PBEsol predicts that Gd3As2Bi [P-3m1] has a mean atomic volume of 26.5 A^3/atom.

r2SCANh predicts that MnO2Se2Sr2Zn [Cm] has a mean atomic volume of 21.0 A^3/atom.